{"formula": "monoclinic indium gallium zinc oxide", "sg": "P2/m", "case": "V(Zn)–V(O) pair, row-ordered Ga/Zn, charge state 0, at the O site coordinated by 2 Ga (1.88–2.15 Å) and 2 Zn (1.97 Å)", "xc": "DFT (r2SCAN)", "net Bader charge of one oxygen atom located 2.4 Å from the center of the defect, for the lower-valued of 2 kinds of site there [e]": -1.28, "O QTAIM charge (single atom, 2.4 Å from the defect centre, higher-valued of 2 site types there) [e]": -1.22, "Bader charge on a single O atom at 2.6 Å from the defect centre [e]": -1.27, "Bader charge on a single Ga atom at 2.7 Å from the defect centre [e]": 1.88, "Bader charge on a single Zn atom at 2.7 Å from the defect centre [e]": 1.29, "Bader charge on a single O atom at 2.8 Å from the defect centre [e]": -1.27}
{"formula": "bare monoclinic HfO2(-111)", "case": "surface O atom (bonded to H and 2 Hf; 0.1 Å above the adsorbate-free surface's top heavy atom) beside reacted acetylacetone (enol) (split into C5H7O2 (on Hf) and H (on O)), coverage 0.76 per nm²", "xc": "r2SCAN on r2SCAN+rVV10 geometries", "remark": "other products may be lower", "Q_Bader of O (ground state) [e]": -1.33, "Q_Bader of O (final state, incl. core-hole charge) [e]": -0.81}
{"formula": "pristine (0001) facet of α-phase Al2O3", "case": "surface O atom (bonded to 2 Al, and to Si of the adsorbate; 0.3 Å above the adsorbate-free surface's top heavy atom) beside intact adsorbed SiF4, surface concentration Γ = 0.73 nm⁻²", "xc": "r2SCAN on r2SCAN+rVV10 geometries", "remark": "partly dissociated, with a bond stretched by over 18%; a bond of the surface opens", "Q_Bader of O (ground state) [e]": -1.65, "Q_Bader of O (final state, incl. core-hole charge) [e]": -0.95}
{"formula": "(0001) face of beta-Si3N4 bearing 6.0 NH2 and 6.0 NH species per square nanometre", "case": "O atom (in C5MoO5; bonded to C; 2.7 Å above the adsorbate-free surface's top heavy atom; one of 4 alike) of the adsorbed product of the step Mo(CO)6 → Mo(CO)5* + CO, surface concentration Γ = 0.67 nm⁻²", "xc": "r2SCAN on r2SCAN+rVV10 geometries", "remark": "the product may have lower forms", "Q_Bader of O (ground state) [e]": -1.16, "Q_Bader of O (final state, incl. core-hole charge) [e]": -0.70, "change in adsorbate Bader electron population from the ground state to the core-hole state (overestimates electron transfer)": 0.12, "max–min spread in initial-state O 1s chemical shifts among like atoms [eV]": 0.19}
{"formula": "α-cristobalite SiO2(101) surface with 4.9 single silanol groups per nm²", "case": "surface O atom (bonded to H and Si, and to Hf of the adsorbate; level with the adsorbate-free surface's top heavy atom) beside the adsorbed product of the step Hf-O-H* + InMe3 → Hf-O-InMe2* + CH4 (earlier: HfCl4 binds at O-H and loses Cl as HCl, then H2O replaces the grafted group's Cl with OH, releasing HCl (three times)), surface concentration Γ = 0.61 nm⁻²", "xc": "r2SCAN on r2SCAN+rVV10 geometries", "remark": "the product may have lower forms", "Q_Bader of O (ground state) [e]": -1.47, "Q_Bader of O (final state, incl. core-hole charge) [e]": -0.90}
{"formula": "bare (100)-oriented silicon surface with asymmetric dimers in a primitive (2×2) pattern", "case": "O atom (bonded to C and Si; one of 3 alike) of intact adsorbed Si(OEt)4, surface concentration Γ = 0.85 nm⁻²", "xc": "r2SCAN on r2SCAN+rVV10 geometries", "remark": "at best metastable, as a reacted form is lower", "Q_Bader of O (ground state) [e]": -1.39, "Q_Bader of O (final state, incl. core-hole charge) [e]": -0.78, "change in adsorbate Bader electron population from the ground state to the core-hole state (overestimates electron transfer)": 0.14, "max–min spread in initial-state O 1s chemical shifts among like atoms [eV]": 0.06}
{"formula": "gaseous ethylene glycol", "case": "O atom (bonded to H and C; O-C 1.42 Å), free molecule", "xc": "r2SCAN on r2SCAN+rVV10 geometries", "Q_Bader of O (ground state) [e]": -1.18, "Q_Bader of O (final state, incl. core-hole charge) [e]": -0.70}
{"formula": "Ru(0001), with a quarter layer of O in hcp hollows (2×2)", "case": "surface O atom (bonded to 3 Ru, and to W of the adsorbate; level with the adsorbate-free surface's top heavy atom) beside reacted WOCl4 (split into Cl3OW (on O and Ru) and Cl (on Ru)), coverage 0.99 per nm²", "xc": "r2SCAN on r2SCAN+rVV10 geometries", "remark": "other products may be lower", "Q_Bader of O (ground state) [e]": -0.97, "Q_Bader of O (final state, incl. core-hole charge) [e]": -0.70}